Relaxed structures from a DFT study of these cases:
- F on N's site with added H near the interface of Al2O3 on GaN(0001)
- F on N's site near the interface of Al2O3 on GaN(0001)

They can include metastable forms and reference structures, such as a clean host or a free molecule. Learned potentials proposed many of the starting structures, and made any amorphous part.

A periodic cell (Al52FGa75H5N74O79, charge -1), relaxed in r2SCAN:
286
Lattice="11.4785 0 0 -0.4415 11.47 0 -0.3313 -0.3754 23.6772" pbc="T T T"
N 7.875 5.495 0.03
N 0.798 10.088 0.024
N 8.754 2.457 0.104
N 2.535 4.004 0.069
N 10.965 4.784 0.111
N 6.974 8.553 0.136
N 6.552 0.176 0.215
N 0.346 1.687 0.182
N 4.758 6.263 0.158
N 1.695 7.063 0.237
N 3.914 9.368 0.175
N 10.054 7.83 0.28
N 9.161 10.885 0.273
Ga 5.169 1.482 0.665
Ga 2.167 2.195 0.697
Ga 7.368 3.737 0.67
Ga 4.321 4.468 0.743
Ga 2.551 10.629 0.732
Ga 8.313 0.733 0.844
Ga 10.488 3.011 0.766
Ga 1.234 5.244 0.792
Ga 9.591 6.002 0.799
Ga 6.568 6.749 0.76
Ga 3.493 7.575 0.806
Ga 0.352 8.357 0.823
Ga 5.683 9.83 0.809
Ga 10.973 11.337 0.791
Ga 8.696 9.08 0.879
N 5.201 1.447 2.649
N 2.127 2.209 2.662
N 10.522 2.98 2.715
N 7.413 3.733 2.663
N 4.323 4.49 2.697
N 1.246 5.269 2.728
N 9.636 6.02 2.745
N 6.556 6.791 2.713
N 3.458 7.568 2.737
N 5.674 9.862 2.74
N 2.552 10.631 2.691
N 10.971 11.379 2.73
N 8.308 0.698 2.766
N 0.373 8.335 2.752
N 8.747 9.093 2.798
Ga 3.447 0.944 3.335
Ga 5.657 3.22 3.327
Ga 4.787 6.273 3.337
Ga 3.89 9.37 3.347
Ga 6.526 0.193 3.357
Ga 0.372 1.702 3.357
Ga 8.746 2.491 3.366
Ga 2.564 3.984 3.358
Ga 10.965 4.757 3.392
Ga 7.864 5.503 3.356
Ga 1.692 7.049 3.384
Ga 10.085 7.807 3.396
Ga 6.979 8.573 3.394
Ga 0.812 10.112 3.401
Ga 9.197 10.887 3.394
N 6.542 0.196 5.298
N 3.441 0.95 5.288
N 0.371 1.699 5.31
N 8.765 2.479 5.317
N 5.666 3.229 5.282
N 2.558 3.995 5.311
N 10.974 4.761 5.342
N 7.883 5.521 5.301
N 4.799 6.285 5.275
N 1.699 7.049 5.318
N 10.102 7.813 5.342
N 7 8.594 5.329
N 3.897 9.381 5.283
N 0.804 10.102 5.34
N 9.207 10.886 5.336
Ga 5.204 1.454 5.943
Ga 7.428 3.746 5.948
Ga 4.335 4.507 5.918
Ga 6.562 6.8 5.936
Ga 3.478 7.58 5.903
Ga 5.665 9.879 5.938
Ga -0.064 -0.08 5.99
Ga 8.313 0.689 5.954
Ga 2.125 2.215 5.978
Ga 10.534 2.973 5.978
Ga 1.258 5.287 6.011
Ga 9.641 6.035 5.977
Ga 0.394 8.309 6.023
Ga 8.781 9.094 5.978
Ga 2.566 10.638 5.96
N 3.541 7.607 7.799
N -0.056 -0.085 7.936
N 8.318 0.684 7.901
N 5.189 1.458 7.885
N 2.116 2.217 7.938
N 10.539 2.964 7.933
N 7.431 3.751 7.894
N 4.329 4.518 7.856
N 9.641 6.038 7.924
N 6.595 6.82 7.87
N 8.812 9.094 7.924
N 5.686 9.903 7.872
N 2.552 10.641 7.898
N 1.254 5.295 7.971
N 0.425 8.285 7.972
Ga 6.535 0.216 8.539
Ga 8.754 2.465 8.533
Ga 5.646 3.243 8.497
Ga 4.815 6.314 8.454
Ga 7.013 8.623 8.5
Ga 3.909 9.384 8.49
Ga 3.433 0.933 8.587
Ga 0.367 1.679 8.623
Ga 2.58 4.007 8.552
Ga 10.942 4.765 8.571
Ga 7.876 5.538 8.56
Ga 10.134 7.801 8.614
Ga 0.81 10.076 8.605
Ga 9.215 10.889 8.573
Ga 1.875 7.086 8.742
N 5.618 3.257 10.421
N 4.832 6.315 10.366
N 6.991 8.675 10.43
N 3.894 9.427 10.412
N 6.494 0.264 10.481
N 3.384 0.923 10.539
N 8.72 2.457 10.468
N 2.573 4.021 10.527
N 10.83 4.712 10.541
N 7.826 5.538 10.518
N 0.754 10.05 10.54
N 9.203 10.907 10.522
N 0.342 1.657 10.624
N 10.05 7.787 10.574
Ga 3.437 7.607 10.937
Ga 7.379 3.73 11.044
Ga 4.379 4.588 11.049
Ga 5.636 9.934 11.022
Ga 5.138 1.514 11.149
Ga 10.447 2.917 11.134
Ga 1.141 5.195 11.053
Ga 6.519 6.879 11.069
Ga 8.745 9.136 11.104
Ga 8.266 0.683 11.167
Ga 2.125 2.217 11.216
Ga 2.515 10.555 11.218
Ga -0.079 -0.172 11.272
Ga 9.537 6.029 11.281
H 0.765 6.736 11.284
Ga 0.23 8.357 11.481
F 2.033 8.455 12.111
H 8.307 0.637 12.701
O 4.077 7.409 12.753
O 6.661 7.383 12.83
O 5.371 9.988 12.849
O 4.837 1.883 12.937
O 7.303 3.376 12.872
O 4.747 4.725 12.907
O 1.076 4.958 12.892
O 9.051 9.015 12.944
O 1.815 2.414 13.067
O 10.359 2.973 13.083
O 9.044 6.118 13.148
O -0.236 10.677 13.073
O 2.571 10.934 13.104
O 0.002 7.824 13.368
Al 5.585 3.284 13.727
Al 8.183 7.681 13.681
Al 5.325 8.347 13.747
Al 0.468 3.536 13.806
Al 8.696 2.888 13.883
Al 4.03 6.063 13.864
Al 0.779 6.351 13.949
Al 4.196 10.867 13.887
Al 10.537 9.24 14.12
Al 1.127 11.18 14.298
Al 2.796 2.412 14.563
O 2.417 6.237 14.707
O 8.604 1.318 14.759
O -0.341 5.214 14.851
Al 9.302 5.714 14.928
O 6.941 8.605 14.869
O 4.238 9.382 14.916
O 5.472 0.445 15.029
O 4.094 3.572 15.001
O 0.349 0.827 15.113
O 5.067 6.817 15.053
O 6.613 2.959 15.228
O 8.943 3.99 15.197
O 9.527 7.608 15.151
O 2.954 0.787 15.3
O 0.695 9.704 15.27
O 9.414 10.244 15.257
Al 10.095 0.505 15.369
O 1.319 3.161 15.387
Al 6.969 1.158 15.59
O 7.502 5.909 15.699
Al 7.923 9.621 15.963
Al 6.467 7.294 16.114
Al 7.432 4.191 16.302
Al 4.437 0.835 16.505
Al 2.417 6.491 16.464
Al 0.594 1.95 16.628
Al -0.176 5.04 16.636
Al 4.05 9.147 16.609
O 7.213 11.084 16.558
Al 4.327 3.957 16.721
O 2.56 8.219 16.827
O 10.299 1.405 16.859
O 0.757 6.447 16.903
Al 0.966 9.124 16.895
O 9.72 5.813 16.995
Al 9.569 7.597 17.039
O 7.926 8.276 17.131
O 6.105 1.429 17.212
O 3.792 2.377 17.314
O 5.291 8.043 17.332
O 5.902 4.497 17.383
O 3.225 5.225 17.398
O 10.76 8.865 17.441
O 3.947 10.729 17.442
O -0.063 3.526 17.52
O 8.481 3.8 17.788
Al 9.551 2.449 18.033
Al 7.119 0.367 18.077
O 1.455 1.371 18.108
O 1.547 9.853 18.486
Al 9.051 5.34 18.704
O 8.47 1.178 18.764
Al 3.338 2.334 19.015
O 9.68 7.218 19.03
Al 5.054 7.67 19.046
Al 10.254 9.281 19.122
Al 1.51 -0.022 19.205
Al 5.889 4.633 19.201
O 5.883 10.78 19.241
O 2.133 3.672 19.339
O 8.666 10.112 19.346
Al 4.067 10.636 19.336
O -0.646 10.998 19.322
Al 0.303 3.442 19.382
Al 2.912 5.325 19.351
O 4.638 6.002 19.418
O 3.731 8.797 19.43
O 10.543 2.18 19.518
O 10.699 4.943 19.468
O 1.661 6.637 19.462
O 3.384 0.6 19.586
Al 9.842 0.482 19.672
O 4.828 3.261 19.692
O 7.528 5.202 19.711
Al 1.93 8.439 19.651
Al -0.203 6.656 19.816
Al 7.096 9.673 19.845
O 6.482 8.08 19.925
O 0.108 8.494 20.083
O 1.573 -0.278 21.135
O 6.738 2.077 21.348
O 0.538 3.604 21.306
O 3.04 5.133 21.293
O 3.968 10.618 21.311
O 9.314 0.617 21.409
O 3.4 2.282 21.53
O 5.807 4.771 21.535
O 2.033 8.648 21.471
Al 5.251 2.937 21.568
O 8.963 3.852 21.575
O 10.789 6.313 21.56
O 7.231 9.751 21.618
Al 3.161 0.452 21.669
Al 7.604 5.127 21.651
O 8.021 6.917 21.717
O 4.826 7.638 21.739
O 10.016 9.257 21.73
Al 0.469 9.591 21.758
Al 8.355 2.127 21.894
Al 2.235 3.641 21.861
Al 10.611 4.512 21.903
Al 6.628 8.062 21.877
Al 4.474 5.892 21.973
Al 3.662 9.001 21.998
Al 9.629 7.52 22.134
Al 8.753 10.467 22.134
H -0.007 1.292 22.838
H 6.258 -0.222 22.871
H 1.359 6.715 22.894
N 3.1 0.513 23.639
N 5.268 2.864 23.639

A periodic cell (Al52FGa75H5N74O79, charge -1), relaxed in r2SCAN:
286
Lattice="11.4785 0 0 -0.4415 11.47 0 -0.3313 -0.3754 23.6772" pbc="T T T"
N 7.871 5.502 0.039
N 0.798 10.092 0.028
N 8.75 2.468 0.111
N 2.531 4.011 0.058
N 10.961 4.789 0.125
N 6.972 8.562 0.145
N 6.548 0.183 0.222
N 0.342 1.695 0.188
N 4.755 6.271 0.175
N 1.692 7.068 0.244
N 3.915 9.375 0.186
N 10.048 7.839 0.284
N 9.16 10.9 0.268
Ga 5.163 1.49 0.665
Ga 2.165 2.204 0.695
Ga 7.36 3.744 0.675
Ga 4.314 4.471 0.743
Ga 2.548 10.635 0.735
Ga 8.309 0.741 0.845
Ga 10.484 3.016 0.777
Ga 1.235 5.247 0.794
Ga 9.586 6.011 0.805
Ga 6.567 6.758 0.769
Ga 3.488 7.583 0.815
Ga 0.347 8.361 0.824
Ga 5.681 9.838 0.818
Ga 10.972 11.342 0.79
Ga 8.694 9.094 0.879
N 5.193 1.45 2.653
N 2.12 2.214 2.667
N 10.514 2.982 2.725
N 7.405 3.736 2.67
N 4.312 4.492 2.703
N 1.24 5.271 2.734
N 6.549 6.794 2.722
N 3.45 7.572 2.748
N 5.667 9.866 2.749
N 2.546 10.634 2.696
N 10.965 11.38 2.732
N 8.302 0.702 2.77
N 9.629 6.021 2.754
N 0.366 8.335 2.757
N 8.74 9.098 2.801
Ga 3.439 0.947 3.337
Ga 5.648 3.223 3.329
Ga 4.779 6.275 3.342
Ga 6.52 0.197 3.359
Ga 0.365 1.702 3.36
Ga 8.737 2.494 3.372
Ga 2.555 3.988 3.367
Ga 10.961 4.76 3.398
Ga 7.856 5.504 3.361
Ga 1.685 7.051 3.39
Ga 10.076 7.81 3.397
Ga 6.972 8.576 3.397
Ga 3.883 9.373 3.352
Ga 0.805 10.114 3.399
Ga 9.191 10.891 3.397
N 6.534 0.197 5.301
N 3.431 0.947 5.293
N 0.358 1.691 5.316
N 8.751 2.478 5.324
N 5.652 3.231 5.286
N 2.543 3.998 5.325
N 7.869 5.517 5.307
N 4.787 6.285 5.283
N 1.69 7.049 5.327
N 10.088 7.809 5.345
N 6.986 8.593 5.334
N 3.888 9.382 5.29
N 0.794 10.098 5.34
N 9.198 10.885 5.34
N 10.97 4.758 5.351
Ga 5.196 1.455 5.942
Ga 4.323 4.507 5.926
Ga 6.55 6.799 5.941
Ga 3.469 7.581 5.909
Ga 5.656 9.882 5.942
Ga -0.072 -0.091 5.995
Ga 8.303 0.686 5.96
Ga 2.112 2.212 5.977
Ga 10.523 2.969 5.978
Ga 7.413 3.743 5.957
Ga 1.247 5.294 6.033
Ga 9.628 6.025 5.975
Ga 0.379 8.308 6.018
Ga 8.766 9.092 5.976
Ga 2.554 10.633 5.96
N 3.531 7.612 7.809
N -0.06 -0.115 7.95
N 8.308 0.671 7.907
N 5.179 1.459 7.884
N 2.098 2.207 7.936
N 10.525 2.951 7.931
N 7.409 3.741 7.905
N 4.311 4.517 7.866
N 9.622 6.014 7.92
N 6.578 6.818 7.877
N 8.79 9.086 7.92
N 5.673 9.911 7.877
N 2.535 10.63 7.901
N 1.242 5.316 8.012
N 0.398 8.281 7.969
Ga 8.738 2.454 8.537
Ga 5.62 3.242 8.515
Ga 4.801 6.311 8.465
Ga 6.993 8.625 8.505
Ga 3.905 9.39 8.498
Ga 6.522 0.223 8.556
Ga 3.428 0.925 8.563
Ga 0.344 1.657 8.611
Ga 2.56 4.001 8.554
Ga 10.926 4.749 8.589
Ga 7.855 5.529 8.564
Ga 10.098 7.779 8.585
Ga 0.807 10.051 8.62
Ga 9.202 10.875 8.581
Ga 1.857 7.132 8.745
N 5.576 3.262 10.444
N 4.805 6.321 10.377
N 6.969 8.686 10.432
N 3.897 9.445 10.42
N 6.469 0.288 10.5
N 3.387 0.895 10.514
N 8.682 2.423 10.468
N 2.546 3.957 10.511
N 10.773 4.64 10.542
N 7.789 5.524 10.523
N 10.005 7.738 10.534
N 9.206 10.881 10.527
N 0.311 1.591 10.604
N 0.796 9.941 10.599
Ga 3.44 7.609 10.918
Ga 7.351 3.713 11.039
Ga 2.098 2.156 11.128
Ga 10.404 2.846 11.147
Ga 4.33 4.6 11.098
H 0.75 6.621 11.105
Ga 6.497 6.885 11.074
Ga 8.736 9.111 11.093
Ga 5.627 9.957 11.06
Ga 8.251 0.657 11.191
Ga 5.101 1.536 11.179
Ga 1.091 5.02 11.166
Ga 2.547 10.569 11.204
Ga 9.509 5.985 11.274
Ga 0.216 8.211 11.347
Ga -0.519 11.231 11.307
F 2.651 5.976 12.247
H 8.298 0.582 12.722
O 4.027 7.779 12.75
O 6.651 7.443 12.816
O 7.289 3.334 12.859
O 0.732 4.722 12.947
O 4.849 4.853 12.915
O 9.108 8.99 12.918
O 5.409 10.145 12.881
O 4.649 2.031 12.972
O 1.839 2.226 12.977
O 10.328 2.771 13.103
O 9.061 6.149 13.14
O -0.23 10.677 13.099
O 2.566 10.815 13.079
O 0.207 7.807 13.211
Al 3.933 6.25 13.679
Al 8.179 7.704 13.668
Al 0.504 3.181 13.762
Al 5.598 3.387 13.752
Al 5.353 8.49 13.755
Al 8.67 2.892 13.922
Al 0.809 6.236 13.878
Al 4.164 10.947 13.945
Al 10.575 9.207 14.116
Al 1.14 11.107 14.32
Al 3.008 2.311 14.35
O 2.402 6.226 14.702
O 8.63 1.332 14.798
O 6.964 8.655 14.842
Al 9.367 5.771 14.914
O 5.527 0.56 15
O 4.158 3.548 14.987
O -0.32 5.454 15.006
O 5.022 6.912 14.963
O 4.32 9.498 14.968
O 0.417 0.797 15.147
O 9.565 7.685 15.117
O 3.08 0.687 15.188
O 6.694 3.014 15.21
O 8.981 4.061 15.167
O 9.425 10.29 15.24
O 1.459 3.065 15.274
O 0.671 9.593 15.258
Al 10.152 0.543 15.381
Al 7.013 1.21 15.611
O 7.518 5.98 15.671
Al 7.931 9.678 15.94
Al 6.423 7.328 16.051
Al 7.46 4.265 16.282
Al 2.475 6.557 16.426
Al 4.493 0.875 16.501
Al 0.69 2.057 16.613
Al 4.104 9.216 16.639
O 7.201 11.111 16.568
Al 4.297 3.982 16.691
Al -0.127 5.278 16.741
O 10.364 1.592 16.793
O 2.665 8.259 16.788
O 0.789 6.767 16.949
Al 0.934 8.889 16.879
Al 9.526 7.685 17.019
O 9.712 5.92 17.062
O 7.907 8.344 17.115
O 6.142 1.49 17.223
O 3.797 2.388 17.292
O 5.889 4.535 17.345
O 5.317 8.058 17.326
O 3.181 5.243 17.38
O 0.172 3.709 17.482
O 10.7 8.922 17.459
O 4.004 10.79 17.472
O 8.5 3.869 17.772
Al 9.505 2.478 18.015
Al 7.116 0.385 18.083
O 1.504 1.408 18.113
O 1.537 9.801 18.45
O 8.495 1.188 18.733
Al 9.045 5.416 18.736
Al 3.312 2.327 18.985
Al 5.071 7.683 19.037
O 9.66 7.283 19.129
Al 10.25 9.301 19.148
Al 1.533 -0.046 19.154
Al 5.882 4.64 19.165
Al 0.325 3.508 19.346
O 5.905 10.814 19.271
O -0.632 11.034 19.301
O 10.556 2.246 19.448
O 2.162 3.688 19.385
O 10.71 5.001 19.443
Al 2.919 5.346 19.363
O 4.641 6.015 19.395
O 3.754 8.82 19.431
O 8.678 10.158 19.388
Al 4.094 10.659 19.363
O 1.662 6.651 19.488
O 3.389 0.598 19.591
Al 9.871 0.525 19.667
O 4.832 3.266 19.675
O 7.511 5.217 19.713
Al 1.947 8.456 19.658
Al -0.205 6.699 19.86
O 6.489 8.101 19.93
Al 7.109 9.692 19.859
O 0.123 8.526 20.111
O 1.583 -0.286 21.123
O 6.743 2.094 21.345
O 0.53 3.632 21.296
O 3.048 5.155 21.304
O 3.982 10.632 21.327
O 9.336 0.657 21.404
O 3.408 2.288 21.537
O 2.052 8.652 21.48
Al 5.248 2.948 21.552
O 8.965 3.871 21.576
O 5.799 4.779 21.551
O 10.791 6.321 21.588
O 7.233 9.767 21.633
Al 3.158 0.46 21.664
Al 7.592 5.137 21.656
O 8.013 6.923 21.728
O 4.833 7.645 21.748
O 10.016 9.271 21.738
Al 2.236 3.652 21.836
Al 0.481 9.594 21.758
Al 8.356 2.148 21.903
Al 10.612 4.523 21.924
Al 6.629 8.076 21.884
Al 4.477 5.903 21.995
Al 3.674 9.011 22.009
Al 9.62 7.534 22.134
Al 8.76 10.493 22.123
H -0.014 1.303 22.844
H 6.253 -0.221 22.878
H 1.361 6.72 22.902
N 3.094 0.519 23.641
N 5.266 2.87 23.644

A periodic cell (Al52FGa75H5N74O79, charge +3), relaxed in r2SCAN:
286
Lattice="11.4785 0 0 -0.4415 11.47 0 -0.3313 -0.3754 23.6772" pbc="T T T"
N 7.857 5.496 0.041
N 0.793 10.085 0.045
N 8.739 2.457 0.117
N 2.524 4.011 0.077
N 10.952 4.785 0.133
N 6.537 0.173 0.231
N 0.335 1.688 0.192
N 4.742 6.266 0.176
N 6.958 8.553 0.152
N 3.897 9.361 0.193
N 1.679 7.063 0.268
N 10.041 7.833 0.309
N 9.153 10.89 0.292
Ga 5.16 1.484 0.666
Ga 2.155 2.198 0.693
Ga 7.355 3.737 0.673
Ga 4.311 4.467 0.748
Ga 2.543 10.631 0.739
Ga 10.473 3.006 0.769
Ga 1.222 5.243 0.804
Ga 9.571 6.001 0.802
Ga 6.554 6.75 0.768
Ga 3.475 7.573 0.826
Ga 0.339 8.358 0.842
Ga 5.666 9.829 0.818
Ga 10.964 11.34 0.796
Ga 8.297 0.732 0.851
Ga 8.677 9.087 0.886
N 5.184 1.444 2.663
N 2.109 2.204 2.672
N 10.501 2.972 2.726
N 7.395 3.731 2.679
N 4.307 4.489 2.715
N 6.532 6.79 2.734
N 2.539 10.627 2.708
N 10.951 11.378 2.743
N 8.287 0.693 2.782
N 1.226 5.266 2.76
N 9.608 6.015 2.758
N 3.434 7.564 2.774
N 0.352 8.331 2.788
N 8.719 9.095 2.812
N 5.648 9.857 2.761
Ga 3.432 0.941 3.329
Ga 5.642 3.214 3.322
Ga 2.551 3.972 3.343
Ga 4.769 6.27 3.34
Ga 6.507 0.188 3.356
Ga 0.352 1.699 3.35
Ga 8.724 2.485 3.362
Ga 10.932 4.748 3.373
Ga 7.837 5.499 3.354
Ga 1.671 7.045 3.391
Ga 10.046 7.803 3.374
Ga 6.954 8.571 3.398
Ga 3.871 9.368 3.353
Ga 0.794 10.123 3.386
Ga 9.177 10.886 3.392
N 6.518 0.185 5.314
N 3.423 0.936 5.301
N 0.345 1.695 5.323
N 8.738 2.47 5.33
N 5.644 3.224 5.294
N 2.546 3.975 5.321
N 10.93 4.746 5.347
N 7.85 5.517 5.319
N 4.771 6.285 5.309
N 10.047 7.807 5.339
N 3.871 9.369 5.319
N 0.782 10.118 5.342
N 1.664 7.042 5.39
N 6.965 8.589 5.353
N 9.185 10.88 5.352
Ga 8.287 0.681 5.946
Ga 5.187 1.447 5.93
Ga 7.406 3.737 5.939
Ga 4.323 4.496 5.907
Ga 1.214 5.222 5.925
Ga 6.541 6.797 5.939
Ga 3.473 7.58 5.887
Ga 0.311 8.35 5.927
Ga 5.642 9.878 5.943
Ga 11.385 -0.079 5.984
Ga 2.103 2.191 5.958
Ga 10.501 2.955 5.966
Ga 9.604 6.027 5.959
Ga 8.739 9.096 5.971
Ga 2.543 10.634 5.957
N 8.294 0.667 7.91
N 5.171 1.45 7.888
N 2.094 2.202 7.937
N 10.517 2.952 7.949
N 7.414 3.743 7.901
N 4.316 4.517 7.869
N 9.607 6.032 7.933
N 6.545 6.819 7.9
N 3.454 7.584 7.893
N 0.329 8.324 7.933
N 8.771 9.086 7.94
N 5.636 9.885 7.904
N 2.525 10.627 7.922
N -0.071 -0.101 7.959
N 1.208 5.24 7.986
Ga 1.678 7.054 8.155
Ga 6.514 0.21 8.535
Ga 8.728 2.447 8.523
Ga 5.64 3.227 8.482
Ga 2.593 3.964 8.511
Ga 7.838 5.527 8.548
Ga 4.786 6.294 8.465
Ga 6.978 8.623 8.508
Ga 3.872 9.39 8.509
Ga 3.424 0.932 8.563
Ga 0.347 1.667 8.612
Ga 10.871 4.742 8.558
Ga 10.062 7.791 8.603
Ga 0.793 10.084 8.607
Ga 9.19 10.882 8.569
N 5.623 3.253 10.415
N 4.79 6.323 10.408
N 6.486 0.273 10.489
N 3.392 0.928 10.527
N 8.726 2.457 10.465
N 2.609 3.997 10.506
N 7.816 5.533 10.523
N 6.976 8.678 10.456
N 3.852 9.415 10.462
N 9.214 10.893 10.527
N 0.345 1.641 10.629
N 10.845 4.752 10.586
N 10.085 7.757 10.583
N 0.809 9.994 10.588
F 1.716 6.979 10.757
Ga 7.381 3.714 11.042
Ga 1.154 5.063 10.951
Ga 10.439 2.888 11.148
Ga 4.406 4.555 11.056
Ga 6.555 6.877 11.084
Ga 3.744 7.692 11.131
Ga 8.742 9.136 11.111
Ga 5.656 9.974 11.077
Ga 8.272 0.682 11.176
Ga 5.141 1.523 11.161
Ga 2.124 2.19 11.202
Ga 2.533 10.631 11.217
Ga -0.086 -0.179 11.292
Ga 9.506 6.034 11.317
Ga 0.143 8.442 11.498
H 8.306 0.613 12.708
O 4.74 1.919 12.934
O 7.272 3.344 12.855
O 4.767 4.767 12.904
O 1.24 5.052 12.863
O 6.589 7.408 12.851
O 3.937 7.578 12.908
O 9.103 8.954 12.932
O 5.328 10.057 12.886
O 1.824 2.521 13.033
H 2.163 4.803 13.029
O 10.344 2.951 13.069
O -0.234 10.614 13.059
O 2.538 10.831 13.082
O 9.009 6.125 13.152
O 0.259 7.795 13.256
Al 8.154 7.681 13.694
Al 5.585 3.263 13.758
Al 8.65 2.88 13.903
Al 0.405 3.473 13.872
Al 4.191 6.122 13.889
Al 5.352 8.48 13.86
Al 4.134 10.953 13.965
Al 10.544 9.202 14.172
Al 0.847 6.44 14.286
Al 1.122 11.133 14.304
Al 2.852 2.373 14.52
O 8.622 1.304 14.749
O -0.32 5.06 14.705
O 2.596 6.11 14.657
Al 9.321 5.707 14.93
O 6.995 8.658 14.866
O 5.512 0.515 15.035
O 4.137 3.54 14.996
O 4.266 9.466 14.996
O 0.386 0.82 15.093
O 5.136 6.913 15.091
O 9.664 7.622 15.098
O 3.031 0.71 15.191
O 6.666 2.97 15.213
O 8.941 4.003 15.18
O 0.694 9.645 15.243
O 9.446 10.267 15.263
Al 10.128 0.535 15.373
O 1.38 3.129 15.362
Al 7.012 1.171 15.626
O 7.556 5.959 15.7
Al 7.961 9.672 15.988
Al 6.539 7.349 16.178
Al 7.439 4.219 16.304
O 0.8 6.558 16.252
Al 2.563 6.519 16.398
Al 4.494 0.856 16.542
Al -0.089 5.037 16.54
O 7.228 11.108 16.588
Al 0.639 1.988 16.66
Al 4.323 3.944 16.731
Al 4.092 9.19 16.695
O 10.328 1.526 16.807
O 2.606 8.223 16.826
O 9.844 5.819 16.915
Al 1.003 9.129 16.894
Al 9.623 7.591 17.041
O 7.986 8.279 17.089
O 6.143 1.468 17.234
O 3.786 2.363 17.305
O 5.902 4.517 17.359
O 3.186 5.211 17.37
O 5.342 8.078 17.369
O 10.811 8.842 17.443
O 0.111 3.615 17.507
O 3.975 10.774 17.485
O 8.516 3.844 17.761
Al 9.519 2.452 18.043
Al 7.118 0.38 18.118
O 1.49 1.351 18.088
O 1.556 9.855 18.473
Al 9.067 5.349 18.712
O 8.491 1.183 18.766
Al 3.352 2.337 19.032
O 9.671 7.183 18.97
Al 5.064 7.681 19.087
Al 10.278 9.325 19.111
Al 1.535 -0.018 19.211
Al 5.887 4.646 19.206
O 1.605 6.642 19.313
O 8.679 10.115 19.332
O 5.897 10.791 19.277
O -0.632 11.027 19.293
Al 0.321 3.481 19.391
O 2.153 3.674 19.359
Al 2.9 5.335 19.361
O 4.622 6.007 19.381
O 3.726 8.807 19.414
Al 4.083 10.65 19.397
O 10.57 2.207 19.471
O 10.702 4.955 19.456
O 3.386 0.607 19.611
Al 1.92 8.442 19.643
Al 9.868 0.507 19.691
O 4.838 3.263 19.675
O 7.53 5.203 19.701
Al -0.237 6.666 19.838
O 6.5 8.089 19.941
Al 7.117 9.683 19.874
O 0.09 8.492 20.074
O 1.573 -0.294 21.137
O 6.734 2.079 21.347
O 0.532 3.627 21.307
O 3.011 5.179 21.286
O 3.956 10.61 21.331
O 9.331 0.631 21.415
O 3.401 2.299 21.536
O 5.79 4.782 21.526
O 2.022 8.616 21.462
Al 5.25 2.94 21.573
O 8.958 3.856 21.582
O 10.772 6.319 21.568
O 7.247 9.756 21.64
Al 3.153 0.46 21.684
Al 7.596 5.132 21.655
O 8.019 6.919 21.729
O 4.82 7.64 21.732
O 10.025 9.263 21.748
Al 0.467 9.585 21.778
Al 8.347 2.132 21.908
Al 2.23 3.66 21.862
Al 10.601 4.514 21.928
Al 6.628 8.068 21.892
Al 4.461 5.9 21.993
Al 3.645 8.99 22.016
Al 9.619 7.529 22.162
Al 8.764 10.48 22.153
H -0.022 1.293 22.848
H 6.247 -0.23 22.887
H 1.346 6.716 22.924
N 5.26 2.867 23.65
N 3.089 0.516 23.65
